DFT results

| formula | space group | method | result |
|---|---|---|---|
| BaSi$_{2}$S$_{5}$ | R$\bar{3}$c | DFT (r2SCAN) | cell volume per atom 25.3 Å^3/atom |
| Fe$_{2}$(TeO$_{3}$)$_{3}$ | Pnma | DFT (r2SCAN) | mass density 5.72 g cm⁻³; cohesive energy (E$_{coh}$) 4.25 eV atom⁻¹ |
| Ga5Al3F22 | P1 | r2SCAN+rVV10 | shear modulus 50 GPa; elastic modulus 108 GPa |
| Ag2Cd2Be2AlBS8 | P-4 | r2SCAN+rVV10 | mass density 4.20 g cm⁻³; signed distance to the hull of all other phases (positive above) 33 meV/atom; cohesive energy (E$_{coh}$) 4.00 eV atom⁻¹ |